1. InAlSb2 (space group Pmn21, no. 31): DFT (PBEsol) lowest optical phonon at the zone centre (negative if imaginary) 27.62 cm⁻¹, mean lattice thermal conductivity at 300 K 9.278 W/(m K), mean lattice thermal conductivity at 300 K with a single isotope of each element 9.335 W/(m K)
2. MgSbSe2Br (space group C2/m, no. 12): DFT (PBEsol) lowest optical phonon at the zone centre (negative if imaginary) 44.86 cm⁻¹, mean electronic relative permittivity 8.573, long-wavelength refractive index (mean over directions) 2.928
3. low-pressure magnesium boronitride, -1% biaxial strain in the (0001) plane: DFT (PBEsol) lowest optical phonon at the zone centre (negative if imaginary) 49.70 cm⁻¹
4. CaMgO2 (calcium magnesium dioxide) (space group Pmmn, no. 59), +0.8% biaxial strain in the (001) plane: r2SCAN meta-GGA lowest optical phonon at the zone centre (negative if imaginary) 57.14 cm⁻¹, mean electronic relative permittivity 3.373, long-wavelength refractive index (mean over directions) 1.837
5. KLiZnTe2 (space group I-4m2, no. 119): PET-OMAD-S (machine-learned potential) lowest optical phonon at the zone centre (negative if imaginary) 70.05 cm⁻¹, mean lattice thermal conductivity at 300 K 1.104 W/(m K), lattice thermal conductivity across the c axis at 300 K 1.349 W/(m K), lattice thermal conductivity along the c axis at 300 K 0.614 W/(m K), mean lattice thermal conductivity at 300 K with a single isotope of each element 1.128 W/(m K)
6. HfZr4VN6 (space group P3m1, no. 156): DFT (PBEsol) (remark: not the ground state; doubtful) lowest optical phonon at the zone centre (negative if imaginary) 87.45 cm⁻¹
7. Sr2OI2 (space group Ibam, no. 72), +2% biaxial strain in the (100) plane, other dimensions held: r2SCAN meta-GGA lowest optical phonon at the zone centre (negative if imaginary) 35.37 cm⁻¹, mean electronic relative permittivity 3.573, long-wavelength refractive index (mean over directions) 1.890
8. MgAc2O4 (space group I4/mmm, no. 139): r2SCAN meta-GGA lowest optical phonon at the zone centre (negative if imaginary) 65.23 cm⁻¹